Task: estimate the LDA result for titanium-doped HfO₂, antipolar orthorhombic phase (Pbca), dopant concentration 6.25% of cation sites (Hf₃₀Ti₂O₆₄ SQS supercell, one configuration, matched to the polar phase's (111) plane at -3% biaxial strain, own lowest-energy orientation) (remark: not checked against measurements).
Answer: relative energy (polar Pca2_1 film = 0) -29.5 meV per formula unit

Task: estimate the HSE06 on r2SCAN+rVV10 geometries result for aluminum-doped ZrO₂ in the polar Pca2_1 phase, Al on 6.25% of cation sites with compensating V_O on 1.56% of O sites (Zr₃₀Al₂O₆₃ SQS supercell, one configuration, matched to the polar phase's (111) plane at -1% biaxial strain, own lowest-energy orientation) (remark: not checked against measurements; the polar phase is strongly distorted; the best-oriented polar phase is strongly distorted).
Answer: relative energy (polar Pca2_1 film = 0) 0.0 meV per formula unit